Computed values

clean Mo(110) surface after addition of 28.6 H/nm², recoil ejection of MoH2 from the surface, kick along the outward normal to the group MoH2 as a whole, which has 6 Mo-Mo and 5 Mo-H bonds to the surface and whose Mo lies 1.59 Å below the highest atom, 0.84 nm² cell at 0 K, one trajectory after a recoil of 6.639 eV, the departing fragment being the kicked atoms with any ligands that hung on them, less any that have broken away
functional: r2SCAN molecular dynamics
greatest force pulling the departing fragment back: 3.21 eV/Å
upward displacement of the departing fragment at the peak retarding force: 1.35 angstrom

reconstructed, initially unterminated m-HfO2(001) with S substituting for O (11.4 per nm²), recoil ejection of Hf from the surface, kick along the outward normal to the Hf atom, which has 2 Hf-O and 5 Hf-S bonds to the surface and lies 1.36 Å below the highest atom, 1.06 nm² cell at 0 K, one trajectory after a recoil of 21.3 eV, the departing fragment being the kicked atoms with any ligands that hung on them, less any that have broken away
functional: r2SCAN molecular dynamics
greatest force pulling the departing fragment back: 8.21 eV/Å
upward displacement of the departing fragment at the peak retarding force: 4.84 angstrom